Simulation summary

## Ag₂GeS₄Sr (I222)
mBEEF results
harmonic mean of the directional hole effective masses: 0.470 m0

## WInO4 (I41/a)
CHGNet 0.3.0 (machine-learned potential) results
bulk modulus B0: 145 GPa

## BaYAgTe3 (Cmcm), As substituting for Te (3-fold site), 1 in 18
rev-vdW-DF2 results
remark: doubtful: it includes the strain energy of another functional's geometry
ΔE_sub: 1.4 eV

## ordered W₀.₅Mo₀.₅Pt₂ (P4/mmm)
HSE06 results
remark: doubtful: it includes the strain energy of another functional's geometry
E_form: -0.3 eV atom⁻¹